Calculated properties

At the r2SCAN level, fcc Fe23B6 shows an incompressibility of 191 GPa.